Simulation summary

BeScBr [P-3m1] by linear response in PBEsol -> λ 0.47
HfTe [P4/nmm] by r2SCAN -> ρ_calc 9.85 g/cm^3, formation energy ΔE_cp relative to the most competing phases 27 meV/atom, cohesion energy 5.10 eV per atom, total DOS at the Fermi energy 0.60 per eV per atom
BaHfN2 [P4/nmm] by a calculation of effective masses (r2SCAN on HSE06's structure, without spin-orbit coupling) -> m_h* along the lightest direction 0.58 m_0, effective hole mass m_h* along the direction of largest mass 3.07 m_0, splitting between the top two valence bands at the VBM 0.00 eV, closest approach in energy of the next band to the lowest conduction band in the vicinity of the CBM 0.02 eV, minimum splitting between the top two valence bands near the VBM 0.00 eV
LiMgP3Zn3 [Cm] by r2SCAN+rVV10 -> ρ_calc 3.82 g/cm^3, formation energy ΔE_cp relative to the most competing phases 41 meV/atom, cohesion energy 2.89 eV per atom
B4FeLu [Cmmm] by r2SCAN -> computed band gap 0.00 eV
alpha-BiO5PbV by HSE06 -> computed band gap 4.00 eV
Cs2Pd3Se4 [Fmmm] by r2SCAN+rVV10 (remark: without LO-TO splitting) -> top zone-centre optical mode 249 1/cm
GeI2La2Pt [P3m1] by HSE06 -> computed minimum direct energy gap 0.78 eV
As3ISe4 [R3m], gap: HSE06, wavelength: 589, thickness: 100 by PBE+D3 with independent particles and HSE06's gap, at 589 nm -> 589 nm refractive index 6.53, double refraction for 589 nm light 0.624
CaO8Re2 [P-3m1] by r2SCAN -> magnetic moment per atom 0.00 μB per atom
NbPd [P4/mmm] by r2SCAN -> V/N 16.1 Å³ per atom
FHYb [P-62m] by r2SCAN -> formation enthalpy -2.32 eV per atom
CaCo2O6Pt [Cmcm], temperature: 300 by r2SCAN -> κ_L along the highest-κ direction at room temperature (r2SCAN, BTE) 37.41 W m⁻¹ K⁻¹, lowest directional κ_L at room temperature (r2SCAN) 6.18 W m⁻¹ K⁻¹, lattice thermal conductivity anisotropy κ_max/κ_min at room temperature (r2SCAN) 6.1, Tr(κ_L)/3 of the isotopically pure material at room temperature (BTE, r2SCAN functional) 24.94 W m⁻¹ K⁻¹, mean phonon Γ/ω (r2SCAN, 300 K) 0.6 %, r2SCAN BTE 4ph share of heat-carrying phonon scattering at room temperature 5 %
LaPdSb [P63mc] by PBEsol, at 300 K with vibrations -> V(300 K) from PBEsol including phonons 24.62 Å³ per atom
CaO6PbTi2 [Pc] by r2SCAN+rVV10 -> formation enthalpy -3.03 eV per atom
InSTl [P31m] by vdW-DF3-opt2 -> V/N 27.6 Å³ per atom